Simulation summary

According to PBEsol ΔSCF on r²SCAN+rVV10 geometries, a C atom (in C6H14O3V; bonded to H, O and 2 C; one of 2 alike) of the adsorbed product of the step O-H* + VO(OiPr)3 → O-VO(OiPr)2* + iPrOH on low-cristobalite SiO$_2$ (101) facet terminated by single silanols at 4.9/nm² (at a coverage of 0.61/nm²) (remark: not checked against measurements; the product may have lower forms) has a core-level C 1s binding-energy shift (relative to C bonded to H, O and 2 C in gaseous VO(OiPr)3) of 0.19 eV.

According to r²SCAN ΔSCF on r²SCAN+rVV10 geometries, a C atom (bonded to 3 H and Si; one of 2 alike) of intact adsorbed SiMe2(NMe2)2 on clean Si-Co-Si trilayer-terminated CoSi$_2$(111) (at a coverage of 0.91/nm²) (remark: not checked against measurements; the hole is probably overscreened in this small cell) has a work-function-corrected C 1s BE shift (adsorbate-free surface Φ added) relative to C bonded to 3 H and Si in gas-phase Me2Si(NMe2)2 of 0.64 eV and a final-state (screening) part of the C 1s shift (relative to C bonded to 3 H and Si in gaseous SiMe2(NMe2)2, after adding the adsorbate-free surface's work function) of -1.84 eV.

According to RPBE ΔSCF on r²SCAN+rVV10 geometries, a C atom (bonded to O and Co; one of 3 alike) of intact adsorbed dicobalt hexacarbonyl tert-butylacetylene on clean RuAl(110) (at a coverage of 1.00/nm²) (remark: not checked against measurements; at best metastable, as a reacted form is lower) has a core-level C 1s binding-energy shift (relative to C bonded to O and Co in gaseous CCTBA, after adding the adsorbate-free surface's work function) of -2.06 eV.

According to PBEsol ΔSCF on r²SCAN+rVV10 geometries, a C atom (in C2H6Al; bonded to 3 H and Al) of reacted AlMe3 (split into C2H6Al (on Al and N) and CH3 (on Al)) on clean AlN(10-10) (at a coverage of 1.08/nm²) (remark: not checked against measurements; other products may be lower) has a C 1s XPS chemical shift vs. gas-phase Al(CH3)3 (its C bonded to 3 H and Al) of -0.80 eV.

According to PBEsol ΔSCF on r²SCAN+rVV10 geometries, a C atom (bonded to 3 H and C; 2.9 Å above the adsorbate-free surface's top heavy atom) of intact adsorbed AlEt3 on Mo(110), with half a layer of O in threefold hollows (2×1) (coverage 0.89 per nm²) (remark: not checked against measurements; at best metastable, as a reacted form is lower) has a core-level C 1s binding-energy shift (relative to C bonded to 3 H and C in gaseous AlEt3, after adding the adsorbate-free surface's work function) of -0.98 eV.

According to RPBE ΔSCF on r²SCAN+rVV10 geometries, a C atom (in C4H12N2Si; bonded to 3 H and N; one of 4 alike) of reacted SiH2(NMe2)2 (split into C4H13N2Si (on Ru) and H (on Ru)) on bare Ru(0001) (coverage 0.99 per nm²) (remark: not checked against measurements; other products may be lower; the hole is probably overscreened in this small cell; a charge-transfer final state, so the main line may lie higher) has a core-level C 1s binding-energy shift (relative to C bonded to 3 H and N in gaseous SiH2(NMe2)2, after adding the adsorbate-free surface's work function) of -0.60 eV.

According to r²SCAN ΔSCF on r²SCAN+rVV10 geometries, a C atom (bonded to 3 H and O) of intact adsorbed MeOH on bare monoclinic HfO2(001) (coverage 0.95 per nm²) (remark: not checked against measurements; the surface is metastable, as it has a lower form; at best metastable, as a reacted form is lower) has a C 1s core-level shift (CLS) with respect to carbon bonded to 3 H and one O in the free methanol molecule of 0.02 eV, an initial-state part of the C 1s shift (relative to C bonded to 3 H and O in gaseous MeOH) of 1.48 eV and a final-state (screening) part of the C 1s shift (relative to C bonded to 3 H and O in gaseous MeOH) of -1.46 eV.

According to RPBE ΔSCF on r²SCAN+rVV10 geometries, a C atom (bonded to H, N and C, and to Si of the surface) of intact adsorbed pyrrole on pristine (001) facet of C54-type TiSi$_2$ (at a coverage of 0.64/nm²) (remark: not checked against measurements; the thin slab distorts; the surface is metastable, as it has a lower form) has a core-level C 1s binding-energy shift (relative to C bonded to H, N and C in gaseous pyrrole, after adding the adsorbate-free surface's work function) of -1.83 eV.

According to RPBE ΔSCF on r²SCAN+rVV10 geometries, a C atom (bonded to H, 2 C and Zr; one of 5 alike) of intact adsorbed ZrCp(NMe2)3 on bare Ir(111) (coverage 0.98 per nm²) (remark: not checked against measurements; at best metastable, as a reacted form is lower; the hole is probably overscreened in this small cell; a charge-transfer final state, so the main line may lie higher) has a core-level C 1s binding-energy shift (relative to C bonded to H, 2 C and Zr in gaseous ZrCp(NMe2)3, after adding the adsorbate-free surface's work function) of 0.56 eV.

At the PBEsol ΔSCF on r²SCAN+rVV10 geometries level, a C atom (bonded to 3 H and C; C-C 1.51 Å) of intact adsorbed GaEt3 on pristine p(2×2)-reconstructed Si(100) with buckled dimers (at a coverage of 0.85/nm²) (remark: not checked against measurements; at best metastable, as a reacted form is lower) shows a BE(C 1s) − BE(C 1s of C bonded to 3 H and C in gaseous GaEt3) of -1.12 eV.

According to HSE06 ΔSCF on r²SCAN+rVV10 geometries, a C atom (in C2H7Si; bonded to 3 H and Si; one of 2 alike) of reacted SiHMe3 (split into C2H7Si (on Al and O) and CH3 (on Al)) on Al$_2$O$_3$(0001) (α phase, clean surface) (at a coverage of 0.73/nm²) (remark: not checked against measurements; other products may be lower) has a core-level C 1s binding-energy shift (relative to C bonded to 3 H and Si in gaseous SiHMe3) of -0.58 eV.

According to PBEsol ΔSCF on r²SCAN geometries, F on C's site next to a vacancy of C in 4H-SiC [P63mc] (4H polytype, charge +1, on the C site with 4 Si at 1.89 Å and the C site with 4 Si at 1.88 to 1.90 Å, atom: C with 4 Si at 1.89 to 1.96 Å, 2.9 Å from the defect) (remark: such values missed their lab check) has a C 1s XPS chemical shift vs. the equivalent site in the defect-free crystal of 0.55 eV and a C 1s BE shift referenced to the mean over C sites in the pristine host of 0.58 eV.

At the RPBE ΔSCF on r²SCAN+rVV10 geometries level, a C atom (in C5MoO5; bonded to O and Mo, and to 3 W of the surface; C-O 1.31 Å, C-Mo 2.17 Å, C-surface W 2.20 to 2.32 Å) of the adsorbed product of the step Mo(CO)6 → Mo(CO)5* + CO* on clean W(110) surface (at a coverage of 0.88/nm²) (remark: not checked against measurements; the product may have lower forms) shows a C 1s core-level shift (work function of the adsorbate-free surface added) with respect to C bound to O and Mo in gaseous molybdenum hexacarbonyl of -3.75 eV.